r2SCAN meta-GGA predicts that Fe2BaN2O8 (P1, triclinic) has a largest local magnetic moment (spin contribution) of 3.620 μB.
r2SCAN meta-GGA predicts that Ni2FeCu3O6 (C2/m, monoclinic) has a largest local magnetic moment (spin contribution) of 3.960 μB.
r2SCAN meta-GGA predicts that Mn2FeTa2O8 (C2/c) has a largest local magnetic moment (spin contribution) of 4.490 μB.
r²SCANh gives Ti2ZnNiO6 (R3, rhombohedral) a largest local magnetic moment (spin contribution) of 1.694 μB.
DFT (PBE) predicts that Mn2OS (P21/m) (-2.4% biaxial strain in the (100) plane) has a largest local magnetic moment (spin contribution) of 4.043 μB.
PBE+U gives CoFe2O4 (Fd-3m) (-1% biaxial strain in the (001) plane) a largest local magnetic moment (spin contribution) of 4.331 μB.
PBE+U predicts that Eu2ZnSiP (Cmc21) has a largest local magnetic moment (spin contribution) of 6.710 μB.
DFT (PBEsol) gives Li2V2O3Te3 (R3) (on the lattice of Li2Nb2O3Te3) (remark: doubtful) a largest local magnetic moment (spin contribution) of 1.702 μB.
DFT (PBEsol) predicts that a two-dimensional crystal of H2FeO2 (strained +0.5% along both in-plane axes) has a largest local magnetic moment (spin contribution) of 3.610 μB, an E_strain of 0.006 meV/atom and a mean in-plane stress (σxx + σyy)/2 (negative in compression) of 0.318 N/m.
DFT (PBE) predicts that VWO4 (P2/c, monoclinic) (remark: doubtful) has a largest local magnetic moment (spin contribution) of 2.072 μB.
HSE06+D3(BJ)-ATM predicts that LaSc2RuO6 (R3) (+4.5% shear strain between [0001] and [1-100]) has a largest local magnetic moment (spin contribution) of 0.641 μB.
PBE+U predicts that CoK6Ge2O8 (P-1, triclinic) has a largest local magnetic moment (spin contribution) of 2.660 μB.